Simulation summary

| formula | symmetry | case | theory | workfunction [eV] |
|---|---|---|---|---|
| TbIrSi₃(100) slab | I4mm, #107 | 8.3 Å thick | PBEsol | 4.28 |
| BaHg₂(110) slab | Imma, #74 | 10.8 Å thick | WC | 1.60 |